Calculated properties

| compound | case | theory | remark | result |
|---|---|---|---|---|
| amorphous InGaZnO4 (cooled at 3 K/ps) | Ga atom (bonded to 4 O; 3.73 Å from the defect) at interstitial H (charge -1; as a hydroxyl; nearest metals Ga at 2.4 Å, Ga at 2.4 Å, In at 2.6 Å, In at 2.7 Å and In at 2.9 Å) | r²SCAN | such values missed their lab check; a learned potential made the glass; metals trap two of the electrons, and in HSE06 such forms are almost never as stable as charge +1; the sign means little, as η is near 1 | ⁷¹Ga NMR quadrupolar coupling parameter C_Q -18.4 MHz; quadrupole asymmetry parameter η 0.96 |
| atomic F adsorbed on Si(111), with one OH on each top Si atom | coverage 0.87 per nm² | HSE06-D3//r2SCAN+rVV10 | not checked against measurements; an idealized termination; a bond of the surface opens | binding energy to the surface (negative if bound) -3.53 eV; adsorption energy E_ads, with ½ E(F2) as the adsorbate reference -2.75 eV |
| Br_Ru in the first atomic plane of stepped Ru(10-15) | Br relaxes off the site | rev-vdW-DF2 | this method missed its lab check on pure metals | E_sub (Br from HBr(g) − ½H2(g), Ru to Ru(s)) -1.61 eV; ΔE_seg (this site minus the equivalent site at 3.9 Å depth) -5.68 eV |
| a-HfO2 (6.7 OH/nm²) | reaction ethanedithiol → C2H5S2* + H* (by S-H scission; ethanedithiol = 1,2-ethanedithiol), 1.19 nm² cell | ωB97M-V//r2SCAN+rVV10 | r2SCAN+rVV10 missed its lab check on barriers; one patch of a glass that a learned potential made | reaction barrier from the adsorbed state 0.49 eV; transition-state energy referenced to the reactants at infinite separation -0.72 eV |